Calculated properties

Ba2ScTiO6 in Fm-3m by DFT (r2SCAN) → average DOS within approximately ±0.4 eV of the Fermi level 0.535 states/eV per atom, spin polarization around the Fermi energy -55.84 %, largest on-site spin moment 0.181 μB
trigonal In<sub>3</sub>Sr<sub>9</sub>O<sub>2</sub> in P-3, Ga dopant on an In site (GaIn) (site 1 of 2), sublattice concentration 1/9 by r2SCAN-L (remark: doubtful: it includes the strain energy of another functional's geometry) → ΔE<sub>sub</sub> 0.49 eV
(10-11)-oriented rhombohedral Zn<sub>4</sub>AgAu<sub>2</sub> surface in R-3m, thickness t = 3.7 Å by DFT (r2SCAN) → average DOS within approximately ±0.2 eV of the Fermi level 0.277 states/eV per atom
orthorhombic CuAsSe<sub>2</sub> in Pnma by r2SCAN+rVV10 → m<sub>h</sub>* (harmonic average over directions) 0.303 m_0